Calculated properties

compound, case, theory, bond length from V to the ligand's phosphoryl O [Å], shortest bond length from V to oxo [Å], longest bond length from V to oxo [Å], shortest bond length from V to water [Å], longest bond length from V to water [Å]
aqueous [VO2(H3PO4)(H2O)3]⁺, "distorted octahedral, singlet, ligand bound by 1 phosphoryl O, protonated at phosphoryl O ×3; ligand, in any protonation state: phosphate", B3LYP-D4/C-PCM with no outer waters, 1.974, 1.596, 1.616, 2.065, 2.461